First-principles data

| crystal | space group | theory | Reuss bulk modulus at 300 K by PBEsol [GPa] | experiment |
|---|---|---|---|---|
| hexagonal Al2La2I | P63/mmc, #194 | PBEsol, Reuss's bound at 300 K | 51 | - |
| Hg3Tl7 | P63mc | PBEsol, Reuss's bound at 300 K | 30 | - |
| orthorhombic GaFe4B4 | Immm, #71 | PBEsol, Reuss's bound at 300 K | 235.4 | - |
| α-Rh2As | - | PBEsol, Reuss's bound at 300 K | 209.9 | - |
| purple plague (AuAl2) | Fm-3m, #225 | PBEsol, Reuss's bound at 300 K | 109.8 | - |
| zinc blende beryllium selenide | - | PBEsol, Reuss's bound at 300 K | 76.5 | bulk modulus 92 GPa (zincblende) |
| Mo3Al8 | C2/m | PBEsol, Reuss's bound at 300 K | 143.9 | - |
| hexagonal Ti5Si3C | P63/mcm, #193 | PBEsol, Reuss's bound at 300 K | 156.9 | - |